[ωB97X-D3(BJ)] gaseous MgCl(NMe2)⁺, doublet, cation of: chloro(dimethylamido)magnesium: Mg-Cl distance = 2.128 Å, Mg-N distance = 2.043 Å, Cl-Mg-N angle = 180 degrees
[PBE0-D3(BJ)] gaseous MgCl(NHtBu): Mg-Cl distance (centre to ligand) = 2.187 Å, Mg-N distance (centre to ligand) = 1.884 Å, intrinsic atomic orbital charge on the central Mg = 1.60 e, Bader charge on the central Mg = 1.69 e
[PBE0-D3(BJ)] gaseous MgCl(OMe): Mg-Cl distance (centre to ligand) = 2.176 Å, Mg-O distance (centre to ligand) = 1.749 Å, intrinsic atomic orbital charge on the central Mg = 1.68 e, Bader charge on the central Mg = 1.73 e